First-principles data

| Formula | System | Method | Remark | σm at 100 eV [Å²] | σm at 300 eV [Å²] | σm at 1000 eV [Å²] |
|---|---|---|---|---|---|---|
| pair of neutral P and Pb atoms in vacuum | lowest electronic state found, classical scattering by the repulsive part of the potential, by centre-of-mass energy | scalar-relativistic MP2 | not checked against measurements | 4.35 | 2.69 | 1.45 |